At the DLPNO-CCSD(T)/CBS//B3LYP-D4 plus ωB97M-V/SMD solvation level, Si-Cl bond breaking in Si(OH)3-Cl (etchant: HF, solvent: water) (plus 3 explicit H2O, etchant conc. 1 M, proceeding associatively on a path other than the lowest found) (remark: this method missed its lab check) shows a Δ‡G at 25 °C (greatest increase from the reactants or any preceding local minimum) of 54.6 kJ mol⁻¹.
According to PBE0-D3(BJ)/SMD//B3LYP-D4, the scission of the Si-N bond of Si(NH2)3-N(SiH3)2 (a Si3N4 model cluster) by NH2O⁻ in aqueous solution (microsolvated by 3 extra waters, 1 mol/L etchant, associative route) (remark: this method missed its lab check; ωB97M-V's Si-N barriers are far below those from measured etch rates) has a Δ‡G at 25 °C (greatest increase from the reactants or any preceding local minimum) of 92.1 kJ mol⁻¹ and a common logarithm of the transition-state theory (TST) rate per bond per second in 1 molar etchant at 25 °C of -3.3.
At the DLPNO-CCSD(T)/CBS//B3LYP-D4 plus ωB97M-V/SMD solvation level, the aqueous cleavage of the Ge-Si bond of GeH2(OH)-SiH3 (a cluster model of SiGe) by HF2⁻ (3 further explicit waters, etchant at 1 mol/L, direct path with no adduct) (remark: this method missed its lab check; ωB97M-V's barriers for Ge and SiGe are far above those from measured etch rates) shows a Δ‡G at 25 °C (greatest increase from the reactants or any preceding local minimum) of 160.2 kJ mol⁻¹ and a common logarithm of the transition-state theory (TST) rate per bond per second in 1 molar etchant at 25 °C of -15.3.
At the ωB97M-V/C-PCM//B3LYP-D4 level, the aqueous cleavage of the In-N bond of [In(OH)3-NH2]⁻ (a cluster model of InN in an alkali) by acid hydrolysis with H3O⁺ (3 extra explicit H2O, [etchant] = 1 M, hydrolysis pathway) (remark: this method missed its lab check; the metal has fewer neighbors than in many solids, so may react far more easily than its film; the metal may hold too few waters; ωB97M-V's barriers on metals are below measured ones) shows a Δ‡G at 25 °C (greatest increase from the reactants or any preceding local minimum) of 47.1 kJ mol⁻¹ and a common logarithm of the transition-state theory (TST) rate per bond per second in 1 molar etchant at 25 °C of 4.5.